At the DFT-r2SCAN level, Na₂AlH₅ (P4/mmm, #123) shows a hole mass (harmonic mean over directions) of 0.927 m_e.